- Hf2Al [I4/mcm]: DFT (r2SCAN) mean Bader effective charge QB of Hf 0.66 e, mean Bader effective charge QB of Al -1.32 e
- Sn2OBrF [Cmme]: DFT (r2SCAN) mean Bader effective charge QB of Sn 1.44 e, mean Bader effective charge QB of O -1.34 e, mean Bader effective charge QB of Br -0.70 e, mean Bader effective charge QB of F -0.83 e
- chromium(II) orthosilicate [No. 70]: r2SCAN+U mean Bader effective charge QB of Cr 1.45 e, mean Bader effective charge QB of Si 3.31 e, mean Bader effective charge QB of O -1.56 e
- RhPd5Pt4 [No. 12]: DFT (r2SCAN) mean Bader effective charge QB of Rh 0.24 e, mean Bader effective charge QB of Pd 0.06 e, mean Bader effective charge QB of Pt -0.14 e
- TaCu4Zn5 [No. 123]: DFT (r2SCAN) mean Bader effective charge QB of Ta 0.55 e, mean Bader effective charge QB of Cu -0.18 e, mean Bader effective charge QB of Zn 0.03 e
- cotunnite-type barium bromide chloride: r2SCAN+rVV10 mean Bader effective charge QB of Ba 1.59 e, mean Bader effective charge QB of Br -0.79 e, mean Bader effective charge QB of Cl -0.81 e
- Sc2RhPt [No. 123]: DFT (r2SCAN) mean Bader effective charge QB of Sc 1.63 e, mean Bader effective charge QB of Rh -1.57 e, mean Bader effective charge QB of Pt -1.69 e
- Fr2Na2IrO4 [No. 12]: DFT (r2SCAN) mean Bader effective charge QB of Fr 0.82 e, mean Bader effective charge QB of Na 0.87 e, mean Bader effective charge QB of Ir 1.37 e, mean Bader effective charge QB of O -1.19 e
- BaCoV2O8 [No. 147]: r2SCAN+U mean Bader effective charge QB of Ba 1.68 e, mean Bader effective charge QB of Co 1.79 e, mean Bader effective charge QB of V 2.27 e, mean Bader effective charge QB of O -1.00 e
- C7H2ClF3O2 [P21/c]: r2SCAN+rVV10 mean Bader effective charge QB of C 0.54 e, mean Bader effective charge QB of H 0.40 e, mean Bader effective charge QB of O -1.22 e, mean Bader effective charge QB of Cl -0.15 e, mean Bader effective charge QB of F -0.67 e
- Mg2Rh3Sb2 [No. 160]: DFT (r2SCAN) mean Bader effective charge QB of Mg 1.62 e, mean Bader effective charge QB of Rh -1.08 e, mean Bader effective charge QB of Sb 0.00 e
- Hf6C5 [No. 12]: DFT (r2SCAN) mean Bader effective charge QB of Hf 1.81 e, mean Bader effective charge QB of C -2.17 e